Simulation summary

- RbLiMg5Zn2Te8 in C2, No. 5: r2SCAN density 3.43 g/cm³, energy above competing phases 90 meV/atom, cohesive energy 2.79 eV/atom
- BaMg(TeO3)2 in Pa-3, No. 205: r2SCAN net magnetic moment 0.00 μB per atom
- wurtzite AlSb in P63mc, (11-20) surface: r2SCAN+rVV10 surface energy 0.69 J/m²
- MgPd3O6 in Cmmm, No. 65: HSE06 calculated band gap 1.38 eV
- La2NbRh3Be12 in P6/mmm, No. 191: r2SCAN formation energy -0.39 eV per atom
- ordered Mg2.5Zn0.5Ga in I4/mcm, No. 140, (001) slab: r2SCAN surface energy 0.69 J/m²
- GaAl3P2S3 in P21: r2SCANh volume 21.5 Å³ per atom
- Hf5Ge3N in P63/mcm, No. 193: r2SCAN, with independent particles film's extinction coefficient k at 365 nm 2.54, film's refractive index n at 365 nm 3.04
- Rh2SiSe3 in Pm, No. 6: HSE06 calculated band gap 0.00 eV
- Be2GeN2 in Cmc21, No. 36, temperature: 300: Boltzmann equation in PET-MAD, on a structure that the potential relaxed and DFT didn't share of the lattice thermal conductivity that is tunnelling between modes at 300 K by the Boltzmann equation in a learned potential 0.00 %, share of the heat-carrying phonons' scattering that is by four-phonon collisions at 300 K by the Boltzmann equation in a learned potential 3.0 %, free path beyond which half of the heat is carried at 300 K by the Boltzmann equation in a learned potential 84.7 nm, lattice thermal conductivity along a at 300 K by the Boltzmann equation in a learned potential 28.12 W/(m K), lattice thermal conductivity along b at 300 K by the Boltzmann equation in a learned potential 45.05 W/(m K), lattice thermal conductivity along c at 300 K by the Boltzmann equation in a learned potential 81.46 W/(m K)
- cubic spinel zinc orthogermanate in Fd-3m, No. 227, temperature: 300: r2SCAN lattice thermal conductivity in its best direction at 300 K by the Boltzmann equation in r2SCAN 11.00 W/(m K), mean lattice thermal conductivity with one isotope of each element at 300 K by the Boltzmann equation in r2SCAN 11.22 W/(m K), share of the heat-carrying phonons' scattering that is by four-phonon collisions at 300 K by the Boltzmann equation in r2SCAN 8.1 %, free path beyond which half of the heat is carried at 300 K by the Boltzmann equation in r2SCAN 71.3 nm, lattice thermal conductivity along a at 300 K by the Boltzmann equation in r2SCAN 11.00 W/(m K), lattice thermal conductivity along b at 300 K by the Boltzmann equation in r2SCAN 11.00 W/(m K)
- GeSi5 in Pbam: r2SCAN density 2.79 g/cm³, energy above competing phases 38 meV/atom, cohesive energy 4.50 eV/atom
- barium monoxide in F-43m, No. 216: r2SCAN density 4.90 g/cm³, cohesive energy 5.10 eV/atom [lab value: BaO (Fm-3m): cohesive energy = 5.09 eV per atom; BaO (halite type, Fm-3m): density = 6.02 g/cm³]
- Hf3CN in R-3, No. 148, (11-23) slab: r2SCAN work function 3.95 eV
- Mn4FeGe3 in P-31m, No. 162, (0001) slab: r2SCAN work function 4.14 eV
- Sc2Zn2O in Fd-3m: r2SCAN+rVV10 calculated band gap 0.00 eV
- tetradymite-type Bi2TeSe2: perturbation theory (r2SCAN) electronic permittivity, as AMSET was given it 18.8
- Li2MgSe2 in R3m, No. 160: DD-RSH-CAM with spin-orbit coupling calculated band gap 3.40 eV
- ordered In0.2Ga0.8N in Cmc21, No. 36: HSE06 volume 12.1 Å³ per atom
- Zr7N6Cl2 in P-3m1, No. 164, spin-orbit: if heavy: r2SCAN resistivity at 300 K of a square wire 8 nm wide in r2SCAN, with any correction for spin-orbit coupling 63.2 μΩ cm
- Ir2SnSb4Te in Pnnm: r2SCAN shear modulus 65 GPa, Young's modulus 162 GPa
- ordered SnSb0.5As0.5 in R-3m, No. 166: r2SCAN volume 26.3 Å³ per atom
- RbPrO2 in R-3m: r2SCAN+rVV10 formation energy -2.80 eV per atom
- AgHg2GaSCl3 in P-1, No. 2, (001) slab: r2SCAN surface energy 0.08 J/m²